- Rh (Fm-3m, cubic), Cl<sub>i</sub> defect, most stable site, Cl next to 6 Rh: DFT (r2SCAN) shortest Cl-Rh distance 2.16 Å, distance of Cl from the nearest ideal Rh site 1.90 Å